Calculated properties

We ran LDA on the (100) surface of LaAgCuGe2 [I-4m2] (4.3 Å film) and found that its calculated band gap is 0.00 eV.
We ran HSE06 on tetragonal Ag1 Ca4 Pd1 [P4/mcc, No. 124] and found that its calculated band gap is 0.00 eV.
When the (1 0 0) surface of tetragonal Li1 Na1 Te1 [P4/nmm, No. 129] (d_slab = 9.0 Å) is calculated with GW (G0W0@r2SCAN), the calculated band gap is 3.97 eV.
We ran HISS on AgPbSeF [P4/nmm] and found that its calculated band gap is 2.22 eV.
We ran HSEsol on the (11-20) surface of rhombohedral Ac1 Cs1 S2 [R-3m, No. 166] (d_slab = 11.1 Å) and found that its calculated band gap is 3.03 eV.
We ran HSE06 on the (1 1 0) surface of MnP-type PdGe (d_slab = 6.1 Å) and found that its calculated band gap is 0.00 eV.
When tetragonal Cd1 In2 P4 Sn1 [I-42m, No. 121] is calculated with PBEsol, the calculated band gap is 0.46 eV.
When the (100) surface of Zr3GaO [Cmcm] (6.9 Å film) is calculated with HISS, the calculated band gap is 0.00 eV.
We ran PBEsol+DMFT on the (010) surface of TiMn2Pt3 [Cmmm] (5.9 Å film) (remark: not the ground state) and found that its calculated band gap is 0.00 eV.
When the (010) surface of BeZnS2 [Cm] (9.0 Å film) is calculated with HSE06, the calculated band gap is 3.83 eV.
We ran HSE06 on the (1 0 0) surface of tetragonal Cr8 N1 [P42/mnm, No. 136] (d_slab = 16.5 Å) and found that its calculated band gap is 0.00 eV.
When the (11-20) surface of CaAu2AgAl2 [P-3m1] (4.4 Å film) is calculated with HSE06, the calculated band gap is 0.00 eV.